With GAM, we obtain for Sr4InGa5Si2 (Imm2) an electronic DOS in a window of about ±0.4 eV centered on the Fermi energy of 0.503 states/eV per atom.